Simulation summary

| Formula | Space group | System | Functional | Remark | ²⁷Al Fermi contact coupling A_iso [MHz] | ²⁷Al anisotropic hyperfine constant b (A∥ = a + 2b) [MHz] |
|---|---|---|---|---|---|---|
| corundum (Al2O3) | - | complex formed by a vacancy on the aluminum sublattice and a nitrogen-for-oxygen substitution (VAl–NO), charge -3, spin 1/2, about C1 symmetry, nucleus: Al with 5 O at 1.85 to 2.00 Å and 1 N at 1.89 Å, 1.89 Å from the atom with the most spin | PBEsol on HSE06 geometries | the isotropic part lacks core polarization | -27.0 | 0.72 |
| wurtzite AlN | P63mc | As on N's site, charge +3, spin 1/2, about C1 symmetry, nucleus: Al with 3 N at 1.82 to 1.85 Å and 1 As at 2.51 Å, 2.51 Å from the atom with the most spin | PBEsol on HSE06 geometries | the isotropic part lacks core polarization | 5.26 | 5.63 |
| ferroelectric orthorhombic HfO2 | - | aluminum-for-hafnium substitution (AlHf), charge +1, spin 1, about C1 symmetry, nucleus: Al with 6 O at 1.92 to 2.02 Å, part of the defect, 1.96 Å from the atom with the most spin | HSE06 | a lower, rearranged state exists; the electron may be partly the host's own; the isotropic part lacks core polarization | -20.5 | -0.45 |
| alpha-quartz SiO2 | P3221 | complex formed by a nitrogen-for-oxygen substitution and an aluminum-for-silicon substitution (NO–AlSi), charge 0, spin 1, about C1 symmetry, nucleus: Al with 3 O at 1.69 to 1.70 Å and 1 N at 1.93 Å, part of the defect, 1.93 Å from the atom with the most spin | r²SCAN on HSE06 geometries | the isotropic part lacks core polarization | -18.6 | 0.89 |
| InGaZnO4 | P2/m | complex formed by a vacancy on the zinc sublattice and an aluminum-for-gallium substitution (VZn–AlGa), Ga and Zn ordered in rows, charge -1, spin 1/2, about C1 symmetry, nucleus: Al with 5 O at 1.81 to 1.99 Å, part of the defect, 3.98 Å from the atom with the most spin | r²SCAN on HSE06 geometries | this charge is never the stable one; the isotropic part lacks core polarization | -0.30 | 0.23 |
| wurtzite GaN | P63mc | Al on Ga's site next to interstitial N, charge 0, spin 1/2, about C1 symmetry, nucleus: Al with 5 N at 1.85 to 2.15 Å, part of the defect, 1.85 Å from the atom with the most spin | DD-PBE0 on HSE06 geometries | the isotropic part lacks core polarization | -8.48 | 2.25 |
| 4H-SiC | P63mc | Al on Si's site next to a vacancy of C, 4H polytype, charge -2, spin 1/2, on the hexagonal site of Si and the quasi-cubic site of C, about Cs symmetry, nucleus: Al with 3 C at 2.05 to 2.11 Å and 1 Si at 2.64 Å, part of the defect, 2.74 Å from the atom with the most spin | DD-PBE0 on HSE06 geometries | the isotropic part lacks core polarization | -16.8 | 4.45 |